Within HSE06 on r²SCAN geometries, an O atom (bonded to 3 In and 1 Ga; 3.87 Å from the defect) at an O vacancy (charge 0; the missing O was bonded to 3 In; nearest metals In at 1.5 Å, In at 2.2 Å, In at 2.6 Å, In at 3.5 Å and Zn at 3.5 Å) in non-crystalline In–Ga–Zn oxide with [In]:[Ga]:[Zn] = 5:1:6 (remark: such values missed their lab check; a learned potential made the glass; includes a lasting rearrangement of the glass; the sign means little, as η is near 1) is found to have an electric quadrupole coupling constant C_Q of the O-17 nucleus of 1.85 MHz.
An O-for-S substitution neighboring a Cl-for-S substitution in 2H-MoS2 (P63/mmc, hexagonal) (2H polytype, at the measured lattice, charge +1, C3v symmetry, local vibrational mode: the highest of 3) was studied in r2SCAN meta-GGA, where its Δω_harm (¹⁶O → ¹⁸O at the defect O) equals -23.0 1/cm.
a parallel-plate capacitor of wurtzite-type Al0.67Sc0.33N(0001) with both Pt(111) plates grounded (8 cation planes thick, ordered alloy with zigzag chains of the rarer cation, fcc Pt strained to fit the film, abrupt single-domain model, with Al in place of the metal of the electrode's first plane at its top interface, polarized toward the top interface, planes counted from the interface that the polarization points away from) was studied in r²SCAN+rVV10 (remark: not checked against measurements; an electrode reconstructed), where its N(E_F) in cation plane 7 equals 0.0048 per eV per cation and its N(E_F) in cation plane 8 equals 0.034 per eV per cation.
the ZrB2/o-ZrO2/ZrB2 stack in short circuit ((001)-oriented Pca2_1 film, B-terminated (0001) electrodes) (8 cation layers thick, AlB2-type ZrB2 strained to match the film, abrupt interfaces, single domain, polarization referenced to cubic fluorite) was studied in PBEsol with a finer k-mesh on r²SCAN+rVV10 geometries (remark: the same calculation in HSE06 missed its lab check), where its electron SBH at the interface on the head side of the polarization vector equals 1.85 eV and its depth of the valence-band maximum below the electrode Fermi level (P toward the interface) equals 2.04 eV.
Within HSE06 hybrid DFT, the O interstitial neighboring a Sc-for-Si substitution in 4H-SiC (P63mc, hexagonal) (4H polytype, charge 0, spin 1/2, on the quasi-cubic site of Si, about Cs symmetry, nucleus: Sc with 1 O at 2.03 Å and 5 C at 2.08 to 2.77 Å, part of the defect, 2.42 Å from the atom with the most spin) is found to have an atomic spin population (Voronoi partitioning) of 0.071 electrons, a s-orbital spin population in the atom's PAW sphere of -0.001 electrons, a spin-up minus spin-down p occupation in the atom's PAW sphere of 0.004 electrons and a d-projected spin magnetization within the atom's PAW sphere of 0.067 electrons.
Within HSE06 hybrid DFT, the Pd interstitial in Al7ScN8 (Cm, monoclinic) (chemically ordered alloy) (remark: a lower state may be missing; not converged with the cell's size; less sure for a partly filled d or f shell; a charge may not be stable; the host's gap may be too narrow; this method missed its lab check) is found to have a (0/-2) CTL above the VBM of 5.22 eV and a (0/-2) CTL below the CBM of 0.12 eV.
Within PBE0-D3(BJ)/SMD//B3LYP-D4, Si-O bond cleavage in SiF-O by aqueous H3PO4, at a vertex of the Si6O9 prism on the lateral edge between its two triangles, other vertices bearing H (SiO2 cluster model) (3 added explicit waters, c(etchant) = 1 mol/L, associative path instead of the lowest path located) (remark: this method missed its lab check) is found to have a free energy of activation ΔG_act (25 °C, max. rise from reactants or any prior minimum) of 77.3 kJ mol⁻¹.
Within RPBE ΔSCF on r²SCAN+rVV10 geometries, a C atom (bonded to 3 H and C; one of 2 alike) of intact adsorbed ZnEt2 on clean Cu(111) surface (surface coverage 0.67 nm⁻²) (remark: not checked against measurements; at best metastable, as a reacted form is lower) is found to have a C 1s CLS (reference: C bonded to 3 H and C in gas-phase Et2Zn, work function φ of the adsorbate-free surface added) of -1.57 eV.
NH2 on alpha-Al2O3(0001) bearing 5.1 singly coordinated OH and 5.1 bridging OH per nm² (not dissociated, surface concentration 0.73E14 cm-2) was studied in r²SCAN+rVV10 (remark: at best metastable, as a reacted form is lower in r2SCAN+rVV10; a bond of the surface opens), where its E_def,surf equals 1.05 eV, its adsorbate preparation energy equals 0.02 eV, its interaction energy between the distorted adsorbate and distorted surface equals -2.13 eV, its adsorption energy contribution from nonlocal vdW correlation equals -0.17 eV, its zero-point energy change upon adsorption (ΔZPE) equals 0.14 eV and its harmonic wavenumber of the highest-frequency adsorbate mode equals 3466 1/cm.
Within RPBE//r²SCAN+rVV10, the reaction Si(OiPr)* + iPrOH(g) → Si(OiPr)2* + H* (on O) at a top Si atom (originally bonded to 4 O) on amorphous SiO2 at a free-OH density of 1.4 nm⁻² (lateral cell area of 1.45 nm²) (remark: not checked against measurements; a state may be metastable; another Si also takes a fifth neighbour, which the equation doesn't show; one patch of a glass that a learned potential made; the site is in a strained three-membered ring; the surface is metastable, as it has a lower form) is found to have an energy change on ligand uptake of -0.29 eV.
The C interstitial in AlTi2N (P63/mmc, hexagonal) (most stable site, C replaces N and kicks it off its lattice site, C bonded to 6 Ti, displaced N off-lattice) was studied in r2SCAN meta-GGA, where its minimum C-Ti distance equals 2.08 Å and its d(C–V_N) with the vacancy at the nearest ideal N site equals 0.04 Å.
An O atom (neighbours Ga at 1.83 Å (which has 4 O), Zn at 1.90 Å (4 O), Zn at 2.09 Å (3 O); 2.58 Å from the defect) at an O vacancy with one H 2.1 Å away (charge -1; as H on metal; the missing O was bonded to 1 Ga and 2 Zn; the metals nearest to the vacant site are Ga at 1.4 Å, Zn at 1.7 Å, Zn at 1.7 Å, Zn at 2.9 Å and Ga at 3.2 Å) in amorphous gallium-zinc oxide (1:5 Ga:Zn) was studied in LAK on r²SCAN geometries (remark: such values missed their lab check; a learned potential made the glass; metals trap two of the electrons, and in HSE06 such forms are almost never as stable as charge +1), where its electric quadrupole coupling constant C_Q of the O-17 nucleus equals 4.19 MHz and its quadrupole asymmetry parameter η equals 0.75.
A Si-for-Al substitution in rhombohedral perovskite AlLaO3 (charge state +1, S6 symmetry) was studied in RPBE at r²SCAN's lattice, where its ⟨d(Si–O)⟩ over 6 O neighbors of the defect Si equals 1.819 Å.
A regular Si atom (as a self-trapping site) (charge -2; 1.0 Å into the amorphous Si3N4 from the interface; nearest its centre are Si at 0.0 Å, O at 1.6 Å and O at 1.6 Å) in a stack of SiO2-covered Si3N4 was studied in PBEsol on HSE06 geometries (remark: atoms' shifts narrowly missed their lab check; one small model of the interface; a lower structure may be missing), where its defect-induced initial-state N 1s core-level shift for one atom 3.6 Å from the defect center equals -0.85 eV, its defect-induced initial-state N 1s core-level shift for one atom 3.7 Å from the defect center equals -0.94 eV and its defect-induced initial-state O 1s core-level shift for one atom 3.7 Å from the defect center equals -0.98 eV.
Within HSE06 hybrid DFT, N vacancy close to the Si(111)/Si3N4 interface (5.4 Å deep in the a-Si3N4 layer measured from interface 1, bonded to 3 Si) (remark: one site in one model; the defect moves or rebonds away from this site; this method missed its lab check; includes rebonding) is found to have a mass-weighted distortion ΔQ (+1/-1) of 10.4 amu^½ Å.
A Ge-for-Rh substitution in AlRh (Pm-3m, cubic) (element-rich limits at μ_i = μ_i(pure element) or where a vacancy formation energy reaches zero, other compounds neglected) was studied in r2SCAN meta-GGA (remark: not checked against measurements), where its defect formation energy of dissolved Ge, Rh-rich chemical potentials, bulk Ge reference equals 3.83 eV and its defect formation energy of dissolved Ge, Al-rich chemical potentials, bulk Ge reference equals 2.05 eV.
Within PBEsol with a finer k-mesh on r²SCAN+rVV10 geometries, a parallel-plate capacitor of wurtzite-type Al0.67Sc0.33N(0001) with both W(110) plates grounded (8 cation planes thick, ordered alloy with zigzag chains of the rarer cation, bcc W strained to fit the film, abrupt single-domain model, with 1 N added for each outermost cation at its top interface) (remark: not checked against measurements; an electrode reconstructed) is found to have an energy difference between polarization states (up minus down) of -2.43 J/m^2.
Within DD-r²SCAN, a single vacancy neighboring substitutional S in diamond cubic Si (lowest-energy structure taken separately for each charge) (remark: the spin is unsure) is found to have a (0/-1) CTL above the VBM of 1.00 eV, a dε(0/-1)/dP, referenced to the VBM of 25 meV/GPa and a shift per unit pressure of the (0/-1) trap depth measured from the conduction band edge, E_C − E_T of -42 meV/GPa.
Within harmonic transition-state theory on rev-vdW-DF2, the surface reaction CH2CO_ads → CH2C_ads + O_ads on single-crystal Rh(100) (remark: this method missed its lab check on barriers) is found to have a log10(k_f/s⁻¹) at 200 °C of 1.0, a log10(k_f/s⁻¹) at 300 °C of 3.2, a log10(k_f/s⁻¹) at 400 °C of 4.7, a log10 of the reverse rate constant in s⁻¹ at 300 °C, per site at unit coverages of 2.2 and a log10 of the fraction of gas-phase collisions with the surface that lead to reaction at 300 °C of 0.0.
Within one-shot HSE06 on r²SCAN+rVV10 orbitals and geometries, an unsupported 5-cation-layer (111) slab cleaved from ferroelectric o-Hf0.5Zr0.5O2 (Pca21) (polar axis along c, alternating Hf and Zr planes, 4 HF adsorbed per 45 Å² surface cell on each side) (remark: not checked against measurements; some molecules are loosely bound and turn easily; sensitive to the arrangement of H) is found to have an ionization potential change ΔI compared with the bare slab (bulk valence band top to vacuum level, both faces averaged) of 0.33 eV.
The H interstitial neighboring a Sn-for-Hf substitution in monoclinic HfO2 (P21/c, monoclinic) (net spin moment: 1 μB for charge 0, 0 μB for charge -1, metastable defect configuration for charge -1) was studied in HSE06 hybrid DFT (remark: one charge is never the lowest (negative U); such energies were too low in their lab check), where its vertical luminescence energy for conduction-band electron capture, initial defect charge 0 equals 0.54 eV and its vertical absorption energy for exciting an electron from the defect at charge -1 to the conduction band equals 2.88 eV.
Mg_Zr substitutional defect in amorphous Ru50Zr50 (mean value over the sites sampled) was studied in PBEsol on r²SCAN geometries (remark: not checked against measurements; a learned potential made the glass; only 1 site gave a value), where its substitution energy relative to bulk Mg and bulk Zr equals 1.14 eV.
Within HSE06 hybrid DFT, the (V_O + Cl) complex near the interface of an amorphous Al2O3 layer on ZnO(11-20) (0.5 Å deep in a-Al2O3, measured from interface 1) (remark: one site in one model; shallow levels aren't counted) is found to have a q (E_VBM ≤ E_F ≤ E_CBM, ZnO) of 1 e.
antimony replacing a dangling-bond silicon atom back-bonded to three silicon atoms close to the Si(001)–HfO2 interface (0.6 Å into the silicon from its upper (001) interface with HfO2 (interface 1)) was studied in HSE06 hybrid DFT (remark: one site in one model; shallow levels aren't counted), where its charge state of lowest formation energy over the whole Si band gap equals 0.00 e.